Calculated properties

At the r2SCAN+SOC level, a vanadium-for-Nb substitution in orthorhombic Ge8 Nb1 Ti3 [No. 21] (1 out of 4) (remark: doubtful: it includes the strain energy of another functional's geometry) shows a substitutional energy of 0.69 eV.

At the hybrid DFT (HSE06) level, hexagonal Ag2 Pd3 Y3 [No. 193] shows a density of electronic states g(E) within roughly 0.4 eV on either side of the Fermi level of 0.504 states/eV per atom.